Calculated properties

Q: What does HSE03 give for substitutional Gd on the Ba site (GdBa) in cubic BaNbO3 (1 in 8)?
A: The max. atomic spin moment ms is 6.796 Bohr magnetons.